With rev-vdW-DF2, we obtain for a two-dimensional crystal of Ge2S5Sb2 (two monolayers stacked with a 180° twist, sulfur above deeper-lying sulfur) a computed band gap of 0.49 eV.
Calculations on a two-dimensional crystal of MoSe2 (double layer, interlayer rotation 180°, Se–Se eclipsed across the interface) with PBE+D3(BJ) yield an ionization potential of 5.28 eV.
With r2SCAN+D3(BJ), we obtain for a two-dimensional crystal of S2Sn (2L, θ = 0°, S aligned over a deeper S atom) a computed band gap of 1.92 eV.
With WC, we obtain for C2HfW2Zr (No. 156) (m/n superlattice, m = 1, n = 1) a density of states within about 0.4 eV of the Fermi level of 0.508 states/eV per atom.